| Crystal | Symmetry | Case | Method | Remark | Energy of substitution [eV] |
|---|---|---|---|---|---|
| GeAs$_2$Te$_4$ | #166 | $\mathrm{In_{Ge}}$, on 1 of 4 sublattice sites | optB88-vdW | doubtful: it includes the strain energy of another functional's geometry | -0.28 |
| Hf$_4$NiSn | #124 | $\mathrm{Ge_{Sn}}$, on 1 of 4 sublattice sites | BEEF-vdW | - | -1.06 |
| Ga$_2$AlN$_3$ | #6 | $\mathrm{Mg_{Al}}$ (site 2 of 2), on 1 of 8 sublattice sites | DFT-LDA | doubtful: it includes the strain energy of another functional's geometry | 3.26 |
| MgCd$_7$S$_8$ | #156 | $\mathrm{Ag_{Cd}}$ (site 2 of 3), on 1 of 14 sublattice sites | r2SCAN meta-GGA | - | 2.30 |
| HfTiB$_4$ | #119 | $\mathrm{Ag_{Ti}}$, on 1 of 9 sublattice sites | HSE06 hybrid DFT | doubtful: it includes the strain energy of another functional's geometry | 7.58 |
| YSc$_2$Rh$_3$ | #123 | $\mathrm{Ir_{Rh}}$ (13-fold site), on 1 of 12 sublattice sites | HSE06 hybrid DFT | - | 0.11 |
| HfTi$_2$NbN$_4$ | #99 | $\mathrm{B_{N}}$ (next to 1 Hf, 4 Nb and 1 Ti), on 1 of 16 sublattice sites | r2SCAN+SOC | doubtful: it includes the strain energy of another functional's geometry | 1.20 |
| BaIr$_4$Si$_4$ | #87 | $\mathrm{Al_{Si}}$, on 1 of 12 sublattice sites | SevenNet-l3i5 (machine-learned potential) | - | 0.27 |
| tetragonal Pt$_3$Al | #127 | $\mathrm{Au_{Al}}$, on 1 of 8 sublattice sites | SG4 | doubtful: it includes the strain energy of another functional's geometry | 3.44 |
| chalcopyrite CdGeAs$_2$ | - | $\mathrm{Sc_{Cd}}$, on 1 of 10 sublattice sites | HSE06 hybrid DFT | doubtful: it includes the strain energy of another functional's geometry | -0.73 |
| FePt$_3$ | #123 | $\mathrm{Si_{Pt}}$ (site 2 of 2), on 1 of 24 sublattice sites | r2SCAN meta-GGA | - | -0.82 |
| TiNbCo$_6$ | #187 | $\mathrm{Sn_{Nb}}$, on 1 of 6 sublattice sites | r2SCAN meta-GGA | - | 1.87 |